Computed values

Q: What does DFT (LDA) give for polar orthorhombic Hf0.5Zr0.5O2 (space group Pca2_1) with 3.12% of the cations replaced by Mg and 6.25% by Ta (stress-free, one quasi-random Zr15Hf14Ta2MgO64 cell) (remark: not checked against measurements)?
A: The Hill average of the bulk modulus, K_H is 226 GPa and the VRH shear modulus is 112 GPa.

Q: What does LDA on PBEsol geometries give for amorphous Ni72Al18C10 (melt-quenched, begun with parallel moments) (remark: some light atoms bonded to each other; a learned potential made the glass)?
A: The total DOS per atom at the Fermi energy is 0.70 states/(eV atom).

Task: estimate the rev-vdW-DF2//r2SCAN+rVV10 result for the ligand transfer F* + SiCl3(CH3) → Cl* + SiFCl2(CH3), which hands Cl to a top Si atom (originally bonded to 3 O and 1 F) on amorphous SiO2 surface with an F coverage of 4.1 nm⁻² (1.45 nm² cell) (remark: not checked against measurements; one patch of a glass that a learned potential made; the surface is metastable, as it has a lower form).
Answer: adsorption energy of the unreacted molecule (negative = exothermic) -0.42 eV, E_rxn, isolated reactants to isolated products 0.06 eV, reaction energy with products still adsorbed, relative to the separated reactants 0.01 eV and desorption energy of the gaseous reaction product 0.05 eV

Q: What does LC-ωPBE-D3(BJ)/SMD//B3LYP-D4 give for the aqueous oxidation of the Si-Si bond of SiH2(SiH3)-SiH3 (a cluster model of silicon) by H2SO5 (3 further explicit waters, etchant at 1 mol/L, its parts already together, one-step oxidation) (remark: this method missed its lab check)?
A: The log10 of the per-bond transition state theory rate in s⁻¹ at 25 °C with 1 M preformed etchant complex is -13.1.

Task: estimate the DFT (r2SCAN) result for Mg on the In site paired with a vacant P site (Mg(In)–Va(P)) in zinc-blende indium phosphide (in its lowest form at each charge).
Answer: (0/2+) transition level above the valence band 0.16 eV, linear pressure coefficient of ε(+2/0) − E_VBM -109 meV/GPa and pressure coefficient of the (+2/0) transition level relative to the conduction band, as depth below the CBM 194 meV/GPa

Q: What does r2SCAN on HSE06 geometries give for Mn on Ti's site in tetragonal SrTiO3 (space group I4/mcm) (charge 0, spin 3/2, about C1 symmetry, nucleus: O with 1 Mn at 1.86 Å, 1 Ti at 2.07 Å and 4 Sr at 2.68 to 2.76 Å, 1.86 Å from the atom with the most spin, mean of 2 alike) (remark: some of the distortion may be the host's own; its structure isn't quite that of the measured centre; in a test radical the isotropic part was over 25% off the all-electron value)?
A: The ¹⁷O isotropic hyperfine coupling constant is -2.11 MHz and the ¹⁷O anisotropic hfi parameter (A∥ − a)/2 is 3.78 MHz.

Task: estimate the r2SCAN with a full core hole result for an O atom (neighbours In at 2.02 Å (which has 4 O), In at 2.10 Å (5 O), In at 2.12 Å (6 O); 3.16 Å from the defect) at an O vacancy (charge +2; the missing O was bonded to 2 In and 1 Ga; nearest metals Ga at 2.1 Å, In at 2.5 Å, In at 2.7 Å, In at 3.1 Å and In at 3.2 Å) in amorphous In-Ga mixed oxide with a molar In-to-Ga ratio of 3:1 (1 eV broadening, energy scale calibrated to ZnO's measured peak) (remark: not checked against measurements; a learned potential made the glass).
Answer: cross section at the 1st of 4 maxima in the O K-edge NEXAFS spectrum 0.79 Mb, oxygen K-edge photoabsorption cross section at peak 2 of 4 0.75 Mb, O K-edge NEXAFS cross section at the 3rd of 4 maxima 0.80 Mb and oxygen K-edge X-ray absorption cross section at peak 4 of 4 0.40 Mb

Q: What does LC-ωPBE-D3(BJ)/SMD//B3LYP-D4 give for OH⁻ attack on Zn(OH)(H2O)2–OSn(OH)3 with Zn–O bond rupture in water (molecular model of indium, gallium, zinc or tin oxides such as IGZO or ITO) (3 further explicit waters, etchant at 1 mol/L, hydrolysis) (remark: this method missed its lab check; the metal has fewer neighbors than in many solids, so may react far more easily than its film; the metal may hold too few waters; ωB97M-V's barriers on metals are below measured ones; forms with a further bridge, which can be much lower, were left out)?
A: The largest free energy barrier at 25 °C measured from the reactants or any preceding minimum is 42.2 kJ/mol and the log10 of the per-bond transition state theory rate in s⁻¹ at 25 °C in 1 M etchant is 5.4.

Q: What does DFT (r2SCAN) give for ZnTe (F-43m) at 6.25% Br occupancy of the Te site (1.1×10²¹ Br atoms per cm³) (periodic array of neutral dopants, at the undoped r2SCAN+rVV10 lattice, no spin-orbit coupling) (remark: the same calculation in HSE06 missed its lab check)?
A: The shift of the absorption onset to higher energy on filling the rigid bands of the undoped host with as many electrons is 0.777 eV, the m*_opt (undoped host, rigid bands, same electron concentration) is 0.283 m₀ and the unscreened plasmon energy of the undoped host at matched electron density in the rigid-band approximation (RBA) is 2.33 eV.

Q: What does PBEsol ΔSCF on r2SCAN geometries give for Nb on the Zr site paired with Si on the Zr site (Nb(Zr)–Si(Zr)) in monoclinic zirconia (charge +1, atom: O with 1 Si at 1.69 Å and 3 Zr at 2.41 to 2.84 Å, 1.7 Å from the defect) (remark: such values missed their lab check)?
A: The O 1s binding energy shift with respect to the corresponding site in the pristine bulk is 0.50 eV and the O 1s core-level shift with respect to the site-averaged pristine bulk value is 0.72 eV.

Q: What does DFT (PBEsol) give for H diffusion along the fcc Ir Σ3[1-10](111) STGB (remark: the same calculation in r2SCAN missed its lab check)?
A: The activation enthalpy of diffusion in the [1-10] direction, including any defect formation enthalpy is 0.40 eV, the activation enthalpy of diffusion in the [11-2] direction, including any defect formation enthalpy is 0.40 eV, the change in diffusion activation energy from bulk to boundary (direction of lowest activation energy) is -0.03 eV and the activation energy in the easiest direction minus the bulk value, plus the segregation energy is -0.03 eV.

Q: What does r2SCAN+rVV10 on rescaled r2SCAN geometries give for interstitial Cl (Cl(i)) diffusion in tetragonal AlTiN2 (space group I4_1/amd, #141) (at rest Cl takes a site of N and pushes that atom out) (remark: not checked against measurements; the small cell strains the interstitial, raising its energy; the small cell strains the saddle, raising its energy; a lower path may have been missed; by separate channels that join only at a higher energy)?
A: The energy barrier to diffusion parallel to the (001) plane uncorrected for zero-point vibrations is 3.64 eV and the migration energy E_m within the (001) plane including r2SCAN ZPE is 3.63 eV.

Q: What does PBEsol at r2SCAN's lattice give for C on the O site paired with Y on the Hf site (C(O)–Y(Hf)) in orthorhombic hafnium oxide (HfO2) (space group Pca2_1, #29) (charge +1, at a 3-fold site of O, C1 symmetry)?
A: The ⟨d(C–O)⟩ over 2 O neighbors of the defect C is 1.501 Å.

Task: estimate the hybrid DFT (HSE06) result for Ti on Hf's site next to Y on Hf's site in HfSiO4 (space group I41/amd) (charge 0, spin 1/2, about C1 symmetry, nucleus: Ti with 8 O at 1.96 to 2.57 Å, part of the defect, 2.18 Å from the atom with the most spin) (remark: transition-metal guests' couplings missed their lab check).
Answer: A_iso(⁴⁷Ti) 4.08 MHz and A_dip(⁴⁷Ti) (A∥ = A_iso + 2A_dip) 0.17 MHz

Task: estimate the hybrid DFT (HSE06) result for Mg on the Ga site paired with the H interstitial (Mg(Ga)–H(i)) in zinc-blende gallium phosphide (space group F-43m, #216) (charge -1, spin 1/2, about Cs symmetry, nucleus: Ga with 4 P at 2.37 to 2.49 Å, with the most spin) (remark: this charge is never the stable one; the isotropic part lacks core polarization).
Answer: smallest-magnitude principal value of the ⁶⁹Ga hyperfine tensor 1489 MHz, ⁶⁹Ga A-tensor eigenvalue of intermediate magnitude 1494 MHz and gallium-69 hyperfine parameter along the principal axis of strongest coupling 1635 MHz

Task: estimate the r2SCAN on HSE06 geometries result for P on the C site paired with vanadium on the Si site in 4H-silicon carbide (space group P6_3mc, #186) (4H polytype, charge +1, spin 1/2, on the quasi-cubic site of C and the quasi-cubic site of Si, about Cs symmetry, nucleus: V with 4 C at 1.89 to 2.40 Å, 1 P at 2.31 Å and 1 Si at 2.63 Å, part of the defect and with the most spin) (remark: not checked against measurements).
Answer: vanadium-51 quadrupolar coupling C_Q 4.98 MHz